Q: What does r²SCAN give for a (-232)-oriented surface of Ti<sub>14</sub>Nb<sub>5</sub>O<sub>4</sub>N<sub>17</sub> [#2]?
A: The surface energy σ is 1.40 J/m^2.

Task: estimate the r²SCAN result for a (331)-oriented surface of CuGaAl [#216].
Answer: surface energy σ 1.29 J/m^2

Task: estimate the r²SCAN result for a (110)-oriented surface of Pb<sub>4</sub>Rh<sub>6</sub>O<sub>19</sub> [#197].
Answer: surface energy σ 0.88 J/m^2

Task: estimate the r²SCAN result for a (110)-oriented surface of ordered In<sub>0.5</sub>Ga<sub>0.5</sub>N [#26].
Answer: surface energy σ 1.52 J/m^2

Task: estimate the r²SCAN result for a (2-1-12)-oriented surface of HfTi<sub>2</sub>Sn<sub>3</sub>B<sub>2</sub>O<sub>9</sub>N<sub>2</sub> [#149] (remark: perhaps lowered by a distortion).
Answer: surface energy σ 0.75 J/m^2

Q: What does r²SCAN give for a (001)-oriented surface of Zn<sub>5</sub>O<sub>4</sub>F<sub>2</sub> [#58]?
A: The surface energy σ is 1.04 J/m^2.

Q: What does r²SCAN give for the (114) surface of LiTa3Os4 [I41/amd]?
A: The surface energy σ is 3.27 J/m^2.

Task: estimate the r²SCAN result for the (110) surface of Zn2PI [I-42d].
Answer: surface energy σ 0.42 J/m^2

Q: What does r²SCAN give for a (100)-oriented surface of PrScS<sub>3</sub> [#62]?
A: The surface energy σ is 0.77 J/m^2.

Q: What does r²SCAN give for the (301) surface of Zr2NbSi2 [P4/mbm]?
A: The surface energy σ is 2.38 J/m^2.

Q: What does r²SCAN give for a (10-11)-oriented surface of Mg<sub>2</sub>CdS<sub>3</sub> [#156]?
A: The surface energy σ is 0.47 J/m^2.

Task: estimate the r2SCAN+U+rVV10 result for a (10-17)-oriented surface of MgVO<sub>2</sub> [#166] (remark: may be polar).
Answer: surface energy σ 1.99 J/m^2

Task: estimate the r²SCAN result for the (110) surface of Li5Ag5Sc6In4O20 [C2/m].
Answer: surface energy σ 1.21 J/m^2

Q: What does r2SCAN+rVV10 give for a (010)-oriented surface of Ba<sub>4</sub>As<sub>2</sub>Te [#9]?
A: The surface energy σ is 0.67 J/m^2.

Q: What does r²SCAN give for a (010)-oriented surface of Cd<sub>15</sub>Zn<sub>16</sub>GaPTe<sub>31</sub> [#8]?
A: The surface energy σ is 0.28 J/m^2.

Q: What does r2SCAN+rVV10 give for a (110)-oriented surface of Ru<sub>2</sub>GaP [#4]?
A: The surface energy σ is 2.18 J/m^2.

Task: estimate the r²SCAN result for a (011)-oriented surface of CuZn<sub>2</sub>Al [#25].
Answer: surface energy σ 0.80 J/m^2

Q: What does r²SCAN give for a (12-32)-oriented surface of Hf<sub>2</sub>W<sub>3</sub>Re [#166]?
A: The surface energy σ is 3.42 J/m^2.

Task: estimate the r²SCAN result for a (1-10)-oriented surface of BiW<sub>2</sub>S<sub>4</sub>Cl<sub>2</sub>F [#1] (remark: perhaps lowered by a distortion).
Answer: surface energy σ 0.97 J/m^2

Q: What does r2SCAN+rVV10 give for a (10-1)-oriented surface of (SF<sub>6</sub>)(F<sub>2</sub>) [#15]?
A: The surface energy σ is 0.10 J/m^2.

Task: estimate the r2SCAN+rVV10 result for a (110)-oriented surface of lead(II) fluoride [#225].
Answer: surface energy σ 0.42 J/m^2

Task: estimate the r2SCAN+rVV10 result for the (0001) surface of CsLa2SbTe2 [P-3m1].
Answer: surface energy σ 0.43 J/m^2

Task: estimate the r²SCAN result for a (001)-oriented surface of La<sub>5</sub>YIr<sub>3</sub> [#8].
Answer: surface energy σ 0.42 J/m^2

Q: What does r²SCAN give for the (1-10) surface of La7BiAuTa7O32 [P1] (remark: may be polar)?
A: The surface energy σ is 1.17 J/m^2.

Task: estimate the r2SCAN+rVV10 result for a (332)-oriented surface of In<sub>8</sub>AlAs<sub>9</sub> [#119].
Answer: surface energy σ 0.72 J/m^2

Q: What does r²SCAN give for a (11-1)-oriented surface of Sc<sub>6</sub>C<sub>4</sub>O [#12]?
A: The surface energy σ is 1.49 J/m^2.

Task: estimate the r²SCAN result for a (211)-oriented surface of pyrochlore Mn<sub>2</sub>Sc<sub>2</sub>O<sub>7</sub>.
Answer: surface energy σ 1.98 J/m^2

Task: estimate the r²SCAN result for a (100)-oriented surface of Sn<sub>7</sub>OsSi<sub>16</sub>O<sub>48</sub> [#3].
Answer: surface energy σ 1.31 J/m^2

Task: estimate the r²SCAN result for a (1-11)-oriented surface of Be<sub>8</sub>(SeO<sub>5</sub>)(SeO<sub>4</sub>)<sub>7</sub> [#1] (remark: may be polar).
Answer: surface energy σ 0.62 J/m^2

Task: estimate the r²SCAN result for a (110)-oriented surface of Co<sub>2</sub>WAl [#225].
Answer: surface energy σ 2.61 J/m^2

Q: What does r²SCAN give for a (10-12)-oriented surface of Ca<sub>6</sub>RhCu<sub>5</sub>As<sub>6</sub> [#189]?
A: The surface energy σ is 1.03 J/m^2.

Task: estimate the r2SCAN+rVV10 result for a (0001)-oriented surface of Li<sub>2</sub>BaMg<sub>2</sub>Si<sub>2</sub> [#166].
Answer: surface energy σ 0.86 J/m^2